First-principles data

1. Sr2AsF (R-3m): DFT (r2SCAN) (remark: doubtful) hole conductivity effective mass (directional harmonic mean) 0.711 m0